First-principles data

trigonal Li2SnN2 in P-3m1
functional: PBE0
calculated band gap: 3.90 eV

orthorhombic ordered Ga0.5Al0.5N in Pmc21, uniaxial strain ∥ [010]: -2%
functional: r²SCAN
hole mass (harmonic mean over directions): 0.694 m_e
energy relative to the unstrained cell: 4.409 meV/atom
uniaxial stress, positive in tension: -6.442 GPa